gas-phase addition pathway from MoOCl4 + HF to Mo(OH)Cl4F by transition-state theory with Eckart tunneling on ωB97M-V//ωB97X-D3(BJ) (remark: not checked against measurements; may be far slower at low pressure) -> log10 of the ratio of reaction rate to collision rate at 100 °C in the high-pressure limit -19.8, log10 of the ratio of reaction rate to collision rate at 200 °C in the high-pressure limit -16.5, log10 of the ratio of reaction rate to collision rate at 300 °C in the high-pressure limit -14.4, log10 of the ratio of reaction rate to collision rate at 400 °C in the high-pressure limit -12.8
gas-phase abstraction Si(CH3)3(N(CH3)2) + NH2 → Si(CH3)3(N(CH2)(CH3)) + NH3 by transition-state theory with Eckart tunneling on ωB97M-V//ωB97X-D3(BJ) -> log10 of the ratio of reaction rate to collision rate at 100 °C in the high-pressure limit -5.7, log10 of the ratio of reaction rate to collision rate at 200 °C in the high-pressure limit -5.4, log10 of the ratio of reaction rate to collision rate at 300 °C in the high-pressure limit -5.2, log10 of the ratio of reaction rate to collision rate at 400 °C in the high-pressure limit -5.1
protolytic elimination of HBr from BBr3 + PH3 to form BBr2PH2 in the gas phase by transition-state theory with Eckart tunneling on ωB97M-V//ωB97X-D3(BJ) (remark: this method missed its lab check on rates) -> log10 of the ratio of reaction rate to collision rate at 100 °C in the high-pressure limit -19.7, log10 of the ratio of reaction rate to collision rate at 200 °C in the high-pressure limit -16.4, log10 of the ratio of reaction rate to collision rate at 300 °C in the high-pressure limit -14.1, log10 of the ratio of reaction rate to collision rate at 400 °C in the high-pressure limit -12.5
gas-phase oxidative addition of CH3OH to MoI4 to form MoH(CH3O)I4 by transition-state theory with Eckart tunneling on ωB97M-V//ωB97X-D3(BJ) (remark: this method missed its lab check on rates; spin-contaminated; needs a change of spin, so may be far slower; may be far slower at low pressure; a path in another spin may be far faster) -> log10 of the per-collision reaction probability for the singlet pathway at 100 °C in the high-pressure limit -33.0, log10 of the per-collision reaction probability for the singlet pathway at 200 °C in the high-pressure limit -27.0, log10 of the per-collision reaction probability for the singlet pathway at 300 °C in the high-pressure limit -23.0, log10 of the per-collision reaction probability for the singlet pathway at 400 °C in the high-pressure limit -20.2
formation of Sn(CH2)(CH3)3 and CHF3 from Sn(CH3)4 and CF3 via gas-phase abstraction by transition-state theory with Eckart tunneling on ωB97M-V//ωB97X-D3(BJ) -> log10 of the ratio of reaction rate to collision rate at 100 °C in the high-pressure limit -7.8, log10 of the ratio of reaction rate to collision rate at 200 °C in the high-pressure limit -7.1, log10 of the ratio of reaction rate to collision rate at 300 °C in the high-pressure limit -6.7, log10 of the ratio of reaction rate to collision rate at 400 °C in the high-pressure limit -6.3
insertion channel of the gas-phase SiHCl + SiH2I2 reaction leading to SiH2ISiHClI by transition-state theory with Eckart tunneling on ωB97M-V//ωB97X-D3(BJ) (remark: this method missed its lab check on rates; overstated, as the saddle lies below the reactants; may be far slower at low pressure) -> log10 of the ratio of reaction rate to collision rate at 100 °C in the high-pressure limit -4.5, log10 of the ratio of reaction rate to collision rate at 200 °C in the high-pressure limit -4.6, log10 of the ratio of reaction rate to collision rate at 300 °C in the high-pressure limit -4.7, log10 of the ratio of reaction rate to collision rate at 400 °C in the high-pressure limit -4.8
gas-phase protolysis Rh(MeCp)(chd) + HI → Rh(chd)I + MeCpH, MeCpH: 1-methylcyclopentadiene, chd: 1,3-cyclohexadiene by transition-state theory with Eckart tunneling on ωB97M-V//ωB97X-D3(BJ) (remark: this method missed its lab check on rates) -> log10 of the ratio of reaction rate to collision rate at 100 °C in the high-pressure limit -12.6, log10 of the ratio of reaction rate to collision rate at 200 °C in the high-pressure limit -10.8, log10 of the ratio of reaction rate to collision rate at 300 °C in the high-pressure limit -9.7, log10 of the ratio of reaction rate to collision rate at 400 °C in the high-pressure limit -8.9
the gas-phase protolysis GeHF3 + HF → GeF4 + H2 by transition-state theory with Eckart tunneling on ωB97M-V//ωB97X-D3(BJ) (remark: this method missed its lab check on rates) -> log10 of the ratio of reaction rate to collision rate at 100 °C in the high-pressure limit -24.8, log10 of the ratio of reaction rate to collision rate at 200 °C in the high-pressure limit -20.4, log10 of the ratio of reaction rate to collision rate at 300 °C in the high-pressure limit -17.5, log10 of the ratio of reaction rate to collision rate at 400 °C in the high-pressure limit -15.4
gas-phase oxidative addition Ir(EtCp)(CO) + CH4 → IrH(EtCp)(CH3)(CO) by transition-state theory with Eckart tunneling on ωB97M-V//ωB97X-D3(BJ) (remark: this method missed its lab check on rates; needs a change of spin, so may be far slower; may be far slower at low pressure; a path in another spin may be far faster; strong spin-orbit coupling is left out) -> log10 of the per-collision reaction efficiency for the triplet channel at 100 °C in the high-pressure limit -23.7, log10 of the per-collision reaction efficiency for the triplet channel at 200 °C in the high-pressure limit -19.5, log10 of the per-collision reaction efficiency for the triplet channel at 300 °C in the high-pressure limit -16.6, log10 of the per-collision reaction efficiency for the triplet channel at 400 °C in the high-pressure limit -14.6
gas-phase ligand exchange SiH(N(CH3)2)3 + Zn(C2H5)2 → SiH(CH2CH3)(N(CH3)2)2 + Zn(N(CH3)2)(C2H5) by transition-state theory with Eckart tunneling on ωB97M-V//ωB97X-D3(BJ) (remark: not checked against measurements) -> log10 of the ratio of reaction rate to collision rate at 100 °C in the high-pressure limit -20.1, log10 of the ratio of reaction rate to collision rate at 200 °C in the high-pressure limit -17.6, log10 of the ratio of reaction rate to collision rate at 300 °C in the high-pressure limit -15.8, log10 of the ratio of reaction rate to collision rate at 400 °C in the high-pressure limit -14.6
homogeneous gas-phase ligand metathesis ReCl5 + SiH3N(CH3)2 → Re(N(CH3)2)Cl4 + SiH3Cl by transition-state theory with Eckart tunneling on ωB97M-V//ωB97X-D3(BJ) (remark: not checked against measurements; overstated, as the saddle lies below the reactants; strong spin-orbit coupling is left out) -> log10 of the ratio of reaction rate to collision rate at 100 °C in the high-pressure limit -5.5, log10 of the ratio of reaction rate to collision rate at 200 °C in the high-pressure limit -5.8, log10 of the ratio of reaction rate to collision rate at 300 °C in the high-pressure limit -6.0, log10 of the ratio of reaction rate to collision rate at 400 °C in the high-pressure limit -6.1
gas-phase reaction of Ir(hfac)(CO) with H2O to give IrH(hfac)(OH)(CO), hfac: hexafluoroacetylacetonate by transition-state theory with Eckart tunneling on ωB97M-V//ωB97X-D3(BJ) (remark: this method missed its lab check on rates; overstated, as the saddle lies below the reactants; may be far slower at low pressure) -> log10 of the ratio of reaction rate to collision rate at 100 °C in the high-pressure limit 0.0, log10 of the ratio of reaction rate to collision rate at 200 °C in the high-pressure limit -0.2, log10 of the ratio of reaction rate to collision rate at 300 °C in the high-pressure limit -0.7, log10 of the ratio of reaction rate to collision rate at 400 °C in the high-pressure limit -1.2
protolytic elimination of HCl from MoCl4F + HF to form MoCl3F2 in the gas phase by transition-state theory with Eckart tunneling on ωB97M-V//ωB97X-D3(BJ) (remark: this method missed its lab check on rates) -> log10 of the ratio of reaction rate to collision rate at 100 °C in the high-pressure limit -5.6, log10 of the ratio of reaction rate to collision rate at 200 °C in the high-pressure limit -5.2, log10 of the ratio of reaction rate to collision rate at 300 °C in the high-pressure limit -5.0, log10 of the ratio of reaction rate to collision rate at 400 °C in the high-pressure limit -4.8
the gas-phase protolysis PtH(MeCp)(CH3)2 + H2 → PtH2(MeCp)(CH3) + CH4 by transition-state theory with Eckart tunneling on ωB97M-V//ωB97X-D3(BJ) (remark: this method missed its lab check on rates; part of the path wasn't followed, so the barrier may be higher) -> log10 of the ratio of reaction rate to collision rate at 100 °C in the high-pressure limit -29.6, log10 of the ratio of reaction rate to collision rate at 200 °C in the high-pressure limit -24.1, log10 of the ratio of reaction rate to collision rate at 300 °C in the high-pressure limit -20.4, log10 of the ratio of reaction rate to collision rate at 400 °C in the high-pressure limit -17.9
protolytic elimination of HF from Ta(OH)2F3 + H2O to form Ta(OH)3F2 in the gas phase by transition-state theory with Eckart tunneling on ωB97M-V//ωB97X-D3(BJ) (remark: this method missed its lab check on rates) -> log10 of the ratio of reaction rate to collision rate at 100 °C in the high-pressure limit -6.4, log10 of the ratio of reaction rate to collision rate at 200 °C in the high-pressure limit -5.7, log10 of the ratio of reaction rate to collision rate at 300 °C in the high-pressure limit -5.3, log10 of the ratio of reaction rate to collision rate at 400 °C in the high-pressure limit -5.0
gas-phase ligand-exchange reaction MoF6 + Ga(CH3)3 → Mo(CH3)F5 + Ga(CH3)2F by transition-state theory with Eckart tunneling on ωB97M-V//ωB97X-D3(BJ) (ωB97X-V for some structures) (remark: not checked against measurements) -> log10 of the ratio of reaction rate to collision rate at 100 °C in the high-pressure limit -10.7, log10 of the ratio of reaction rate to collision rate at 200 °C in the high-pressure limit -9.6, log10 of the ratio of reaction rate to collision rate at 300 °C in the high-pressure limit -8.9, log10 of the ratio of reaction rate to collision rate at 400 °C in the high-pressure limit -8.3
gas-phase ligand-exchange reaction VCl4 + SiH(CH3)3 → VHCl3 + SiCl(CH3)3 by transition-state theory with Eckart tunneling on ωB97M-V//ωB97X-D3(BJ) (remark: not checked against measurements) -> log10 of the ratio of reaction rate to collision rate at 100 °C in the high-pressure limit -15.6, log10 of the ratio of reaction rate to collision rate at 200 °C in the high-pressure limit -13.4, log10 of the ratio of reaction rate to collision rate at 300 °C in the high-pressure limit -11.9, log10 of the ratio of reaction rate to collision rate at 400 °C in the high-pressure limit -10.9
gas-phase oxidative addition of CH4 to IrH(CO)3 to form IrH2(CH3)(CO)3 by transition-state theory with Eckart tunneling on ωB97M-V//ωB97X-D3(BJ) (remark: this method missed its lab check on rates; may be far slower at low pressure) -> log10 of the ratio of reaction rate to collision rate at 100 °C in the high-pressure limit -16.5, log10 of the ratio of reaction rate to collision rate at 200 °C in the high-pressure limit -13.9, log10 of the ratio of reaction rate to collision rate at 300 °C in the high-pressure limit -12.1, log10 of the ratio of reaction rate to collision rate at 400 °C in the high-pressure limit -10.8
gas-phase ligand-exchange reaction WH2Cl3 + SiH4 → WH3Cl2 + SiH3Cl by transition-state theory with Eckart tunneling on ωB97M-V//ωB97X-D3(BJ) (remark: not checked against measurements; a structure keeps a stray imaginary mode; strong spin-orbit coupling is left out) -> log10 of the ratio of reaction rate to collision rate at 100 °C in the high-pressure limit -13.0, log10 of the ratio of reaction rate to collision rate at 200 °C in the high-pressure limit -11.3, log10 of the ratio of reaction rate to collision rate at 300 °C in the high-pressure limit -10.2, log10 of the ratio of reaction rate to collision rate at 400 °C in the high-pressure limit -9.4
gas-phase ligand-exchange reaction Ru(CH3)2Cl2 + Al(CH3)3 → Ru(CH3)3Cl + Al(CH3)2Cl by transition-state theory with Eckart tunneling on ωB97M-V//ωB97X-D3(BJ) (remark: not checked against measurements; in ωB97M-V at 300 °C it's limited by collisions, so only an upper bound; needs a change of spin, so may be far slower; overstated, as the saddle lies below the reactants) -> log10 of the per-collision reaction efficiency for the triplet channel at 100 °C in the high-pressure limit 0.0, log10 of the per-collision reaction efficiency for the triplet channel at 200 °C in the high-pressure limit 0.0, log10 of the per-collision reaction efficiency for the triplet channel at 300 °C in the high-pressure limit 0.0, log10 of the per-collision reaction efficiency for the triplet channel at 400 °C in the high-pressure limit -0.3
gas-phase abstraction Ir(acac)3 + H → Ir(CH3C(O)CHC(CH2)O)(acac)2 + H2, acac: acetylacetonate by transition-state theory with Eckart tunneling on ωB97M-V//ωB97X-D3(BJ) (remark: not checked against measurements) -> log10 of the ratio of reaction rate to collision rate at 100 °C in the high-pressure limit -5.7, log10 of the ratio of reaction rate to collision rate at 200 °C in the high-pressure limit -4.9, log10 of the ratio of reaction rate to collision rate at 300 °C in the high-pressure limit -4.4, log10 of the ratio of reaction rate to collision rate at 400 °C in the high-pressure limit -4.0
protolytic elimination of HBr from SiBr4 + (CH3)2NNH2 to form SiBr3NHN(CH3)2 in the gas phase by transition-state theory with Eckart tunneling on ωB97M-V//ωB97X-D3(BJ) (remark: this method missed its lab check on rates; part of the path wasn't followed, so the barrier may be higher) -> log10 of the ratio of reaction rate to collision rate at 100 °C in the high-pressure limit -12.9, log10 of the ratio of reaction rate to collision rate at 200 °C in the high-pressure limit -11.4, log10 of the ratio of reaction rate to collision rate at 300 °C in the high-pressure limit -10.5, log10 of the ratio of reaction rate to collision rate at 400 °C in the high-pressure limit -9.9
gas-phase abstraction Co(Me-amd)2 + CH3 → Co(CH3NC(CH2)NCH3)(Me-amd) + CH4, Me-amd: N,N'-dimethylacetamidinate by transition-state theory with Eckart tunneling on ωB97M-V//ωB97X-D3(BJ) (remark: not checked against measurements) -> log10 of the ratio of reaction rate to collision rate at 100 °C in the high-pressure limit -9.1, log10 of the ratio of reaction rate to collision rate at 200 °C in the high-pressure limit -8.2, log10 of the ratio of reaction rate to collision rate at 300 °C in the high-pressure limit -7.5, log10 of the ratio of reaction rate to collision rate at 400 °C in the high-pressure limit -6.9
gas-phase ligand-exchange reaction SiF4 + AlI3 → SiF3I + AlFI2 by transition-state theory with Eckart tunneling on ωB97M-V//ωB97X-D3(BJ) (remark: not checked against measurements) -> log10 of the ratio of reaction rate to collision rate at 100 °C in the high-pressure limit -10.6, log10 of the ratio of reaction rate to collision rate at 200 °C in the high-pressure limit -9.5, log10 of the ratio of reaction rate to collision rate at 300 °C in the high-pressure limit -8.7, log10 of the ratio of reaction rate to collision rate at 400 °C in the high-pressure limit -8.1
gas-phase ligand exchange via proton transfer TaI5 + (CH3)3CNH2 → Ta((CH3)3CNH)I4 + HI by transition-state theory with Eckart tunneling on ωB97M-V//ωB97X-D3(BJ) (remark: this method missed its lab check on rates) -> log10 of the ratio of reaction rate to collision rate at 100 °C in the high-pressure limit -11.3, log10 of the ratio of reaction rate to collision rate at 200 °C in the high-pressure limit -10.3, log10 of the ratio of reaction rate to collision rate at 300 °C in the high-pressure limit -9.6, log10 of the ratio of reaction rate to collision rate at 400 °C in the high-pressure limit -9.1
the gas-phase protolysis Ti(CH3)Cl3 + (CH3)3CNH2 → Ti((CH3)3CNH)Cl3 + CH4 by transition-state theory with Eckart tunneling on ωB97M-V//ωB97X-D3(BJ) (remark: this method missed its lab check on rates) -> log10 of the ratio of reaction rate to collision rate at 100 °C in the high-pressure limit -15.7, log10 of the ratio of reaction rate to collision rate at 200 °C in the high-pressure limit -14.0, log10 of the ratio of reaction rate to collision rate at 300 °C in the high-pressure limit -12.7, log10 of the ratio of reaction rate to collision rate at 400 °C in the high-pressure limit -11.8
gas-phase ligand-exchange reaction InH2Cl + SiH4 → InH3 + SiH3Cl by transition-state theory with Eckart tunneling on ωB97M-V//ωB97X-D3(BJ) (remark: not checked against measurements) -> log10 of the ratio of reaction rate to collision rate at 100 °C in the high-pressure limit -14.8, log10 of the ratio of reaction rate to collision rate at 200 °C in the high-pressure limit -12.4, log10 of the ratio of reaction rate to collision rate at 300 °C in the high-pressure limit -10.8, log10 of the ratio of reaction rate to collision rate at 400 °C in the high-pressure limit -9.6
gas-phase protolysis YCp3 + HCl → YCp2Cl + CpH by transition-state theory with Eckart tunneling on ωB97M-V//ωB97X-D3(BJ) (remark: this method missed its lab check on rates; overstated, as the saddle lies below the reactants) -> log10 of the ratio of reaction rate to collision rate at 100 °C in the high-pressure limit -3.3, log10 of the ratio of reaction rate to collision rate at 200 °C in the high-pressure limit -3.3, log10 of the ratio of reaction rate to collision rate at 300 °C in the high-pressure limit -3.3, log10 of the ratio of reaction rate to collision rate at 400 °C in the high-pressure limit -3.3
gas-phase reaction of Ir(hfac)(CO)2 with CH4 to give IrH(hfac)(CH3)(CO)2, hfac: hexafluoroacetylacetonate by transition-state theory with Eckart tunneling on ωB97M-V//ωB97X-D3(BJ) (remark: this method missed its lab check on rates; may be far slower at low pressure) -> log10 of the ratio of reaction rate to collision rate at 100 °C in the high-pressure limit -23.5, log10 of the ratio of reaction rate to collision rate at 200 °C in the high-pressure limit -19.2, log10 of the ratio of reaction rate to collision rate at 300 °C in the high-pressure limit -16.4, log10 of the ratio of reaction rate to collision rate at 400 °C in the high-pressure limit -14.4
the gas-phase abstraction W((CH3)3CN)2(N(CH3)2)2 + OH → W(CH3C(CH2)(CH3)N)((CH3)3CN)(N(CH3)2)2 + H2O by transition-state theory with Eckart tunneling on ωB97M-V//ωB97X-D3(BJ) (remark: not checked against measurements; overstated, as the saddle lies below the reactants) -> log10 of the ratio of reaction rate to collision rate at 100 °C in the high-pressure limit -3.0, log10 of the ratio of reaction rate to collision rate at 200 °C in the high-pressure limit -3.3, log10 of the ratio of reaction rate to collision rate at 300 °C in the high-pressure limit -3.5, log10 of the ratio of reaction rate to collision rate at 400 °C in the high-pressure limit -3.5
gas-phase protolysis MoH2(EtCp)2 + N2H4 → MoH(NH2NH)(EtCp)2 + H2 by transition-state theory with Eckart tunneling on ωB97M-V//ωB97X-D3(BJ) (remark: this method missed its lab check on rates) -> log10 of the ratio of reaction rate to collision rate at 100 °C in the high-pressure limit -40.4, log10 of the ratio of reaction rate to collision rate at 200 °C in the high-pressure limit -33.1, log10 of the ratio of reaction rate to collision rate at 300 °C in the high-pressure limit -28.3, log10 of the ratio of reaction rate to collision rate at 400 °C in the high-pressure limit -24.9
the gas-phase protolysis Ti(CH3)Cl3 + H2O2 → Ti(CH3)(OOH)Cl2 + HCl by transition-state theory with Eckart tunneling on ωB97M-V//ωB97X-D3(BJ) (remark: this method missed its lab check on rates) -> log10 of the ratio of reaction rate to collision rate at 100 °C in the high-pressure limit -8.8, log10 of the ratio of reaction rate to collision rate at 200 °C in the high-pressure limit -8.1, log10 of the ratio of reaction rate to collision rate at 300 °C in the high-pressure limit -7.6, log10 of the ratio of reaction rate to collision rate at 400 °C in the high-pressure limit -7.3